DFT-r2SCAN gives the lanthanum thallium germanide La2TlGe2 [P4/mbm, No. 127] an interband ε2 (0.5 eV) of 15, an interband ε2 (0.75 eV) of 21, an interband ε2 (1 eV) of 28, an interband ε2 (1.25 eV) of 35, an interband ε2 (1.5 eV) of 26 and an interband ε2 (2 eV) of 22.
DFT-r2SCAN predicts that Sn2Ge2O7 [P-1, No. 2] has a formation energy of -1.68 eV/atom.
DFT-r2SCAN predicts that the potassium lead oxide K2PbO3 [Pnma, No. 62] has a distance to the next valence band of 0.00 eV.
r2SCAN+U predicts that Ni3Cr(PO4)4 [Pm, No. 6] has a states at the Fermi level per eV per atom of its element (Ni 3d) of 0.12, a states at the Fermi level per eV per atom of its element (Cr 3d) of 0.33, a states at the Fermi level per eV per atom of its element (P 3p) of 0.004 and a states at the Fermi level per eV per atom of its element (O 2p) of 0.11.
r2SCAN+rVV10 gives the bismuth plutonium chloride BiPuCl6 [R-3, No. 148] a sizes of spin moments (with spin-orbit coupling, Pu) of 4.53 μB and a net spin moment (with spin-orbit coupling) of 4.84 μB per formula unit.
DFT-r2SCAN predicts that the copper oxide Cu2O [I4_1/amd, No. 141] has an energy above hull of 126 meV/atom, a cohesive energy of 3.93 eV/atom and a density of 6.83 g/cm³. As measured, Cu2O (Cu2O type, Pn-3m) has a density of 6.1 g/cm³ (293 K, X-ray density). As measured, Cu2O (Pn-3m) has a cohesive energy of 1094.4 kJ/mol (standard enthalpy of atomisation at 298 K).
DFT-r2SCAN predicts that the tungsten molybdenum aluminum germanide W2MoAl4Ge2 [C2, No. 5] has a permittivity at 633 nm (ε1) of 11 and a permittivity at 633 nm (ε2) of 17.
DFT-r2SCAN predicts that intermetallic HfPd2Ga2 [Pmmn, No. 59] has a reflectance (450 nm) of 44 %, a reflectance (550 nm) of 53 %, a reflectance (633 nm) of 53 % and a reflectance (650 nm) of 53 %.
DFT-r2SCAN gives the thallium lead cadmium fluoride Tl3PbCd2F9 [P-3m1, No. 164] an electron density of states mass of 3.1 m_e, an effective density of conduction states at 300 K of 1.4e+20 per cm³, a distance to the next conduction band of 0.00 eV, a hole mass of 1.6 m_e, a hole density of states mass of 2.3 m_e and an effective density of valence states at 300 K of 9e+19 per cm³.
r2SCAN shifted to the HSE06 gap predicts that BiCrO4F [C2/m] has a refractive index at 589 nm (along b) of 2.23, a refractive index at 589 nm (at 29° from a) of 2.23 and a refractive index at 589 nm (at 12° from c) of 2.30.
DFT-r2SCAN predicts that intermetallic CaPtGaSn [Cmc2_1, No. 36] has a width of hyperbolic range of 0.00 eV and a mean interband ε2 from 800 to 2500 nm of 28.
r2SCAN+rVV10 gives Sr6PdBi2 [P-62m] a states at the Fermi level per eV per atom of its element (Sr 4d) of 0.37, a states at the Fermi level per eV per atom of its element (Pd 4d) of 0.061, a states at the Fermi level per eV per atom of its element (Bi 6s) of 0.007 and a states at the Fermi level per eV per atom of its element (Bi 6p) of 0.12.
r2SCAN+rVV10 predicts that C3H14AgClN6OS3 [P-1, No. 2] has a distance to the next valence band of 0.17 eV.
r2SCAN+U+rVV10 predicts that MnICl [P2_1/c, No. 14] has a formation energy of -1.22 eV/atom.
DFT-r2SCAN predicts that the scandium titanium nitride ScTi3N4 [Cmmm, No. 65] has an absorption of a small sphere in water (400 to 700 nm) of 39 μm²/μm³ and an absorption of a small sphere in water (700 to 1350 nm) of 3.4 μm²/μm³.
r2SCAN+rVV10 gives intermetallic LaCuBi2 [P4/nmm, No. 129] a nearest neighbours (Cu–Bi) of 2.74 Å, a nearest neighbours (Bi–Bi) of 3.23 Å and a nearest neighbours (La–Cu) of 3.32 Å.